Computed values

Compound; Space group; System; Theory; Remark; Result
Ge3Si13; P1, no. 1; Br_i; r2SCAN; -; "excess volume of the cell with one added Br atom over the pristine cell 23.3 Å3; Br-induced change in net cell magnetic moment (one atom added) 0.00 μ_B"
Zr2BN; Cmcm, no. 63; Br_i; r2SCAN; -; "excess volume of the cell with one added Br atom over the pristine cell 24.6 Å3; Br-induced change in net cell magnetic moment (one atom added) 0.00 μ_B"
TaNi6Al intermetallic; P63/mmc, no. 194; Br_i; r2SCAN; -; "excess volume of the cell with one added Br atom over the pristine cell 26.8 Å3; Br-induced change in net cell magnetic moment (one atom added) 0.00 μ_B"
Sc5As4Te; Immm; interstitial Br; r2SCAN; -; "excess volume of the cell with one added Br atom over the pristine cell 39.7 Å3; Br-induced change in net cell magnetic moment (one atom added) 0.00 μ_B"
Hf5CN4; R-3m, no. 166; Br_i; r2SCAN; with one N atom pushed out of its site; excess volume of the cell with one added Br atom over the pristine cell 28.8 Å3
Sc3C4 (scandium carbide); P4/mnc, no. 128; Br_i; r2SCAN; with one C atom pushed out of its site; excess volume of the cell with one added Br atom over the pristine cell 29.6 Å3
MgCdO2 (magnesium cadmium oxide); R-3m, no. 166; Br_i; r2SCAN; with one O atom pushed out of its site; excess volume of the cell with one added Br atom over the pristine cell 38.8 Å3
pyrochlore Ru2Gd2O7; -; Br_i; r2SCAN; -; "excess volume of the cell with one added Br atom over the pristine cell 22.9 Å3; Br-induced change in net cell magnetic moment (one atom added) 1 μ_B"